Computed values

[GGA-PBEsol] Mg2LuB6 in Cmmm: a = 3.127 Å, b-axis length = 16.09 Å, c-axis length = 3.583 Å, mass per unit volume = 5.312 g cm⁻³, average nearest-neighbor distance = 2.024 Å, average distance from Mg to its 12 nearest neighbors = 2.529 Å
[vdW-DF] BiSb3Se3Te3 in Cm, sheet, 1 layer (remark: doubtful): electron affinity = 4.65 eV
[LAK] rock-salt calcium monotelluride: polycrystalline longitudinal elastic wave velocity vl = 4.760 km s⁻¹, aggregate shear-wave velocity VS = 2.975 km s⁻¹, Debye temperature from elastic constants = 302.6 K
[GFN1-xTB (tight binding)] CSi5N8 in I-4: calculated largest eigenvalue gap in the neighborhood of the Fermi level = 2.916 eV, calculated energy gap between occupied and unoccupied states = 2.916 eV
[PET-OMat-S (machine-learned potential)] GeSnSSe in R3m: cell volume per atom = 24.7 A^3/atom
[PBE+D3(BJ)] BiSbGa2Te6 in Pm: a = 6.991 Å, b-axis length = 4.260 Å, c-axis length = 11.15 Å, mass per unit volume = 6.390 g cm⁻³, average nearest-neighbor distance = 2.707 Å, β angle of the conventional unit cell = 104.7 deg
[PBE+D4] Al2PAs in R3m: cell volume per atom = 21.5 A^3/atom
[PBE+D3(BJ)] TiPtSSe3 in P3m1, neutral Se vacancy (site 3 of 3), 24-atom cell: mean outward displacement of first-shell atoms from the defect site = -0.003 Å, largest host-atom relaxation distance = 0.046 Å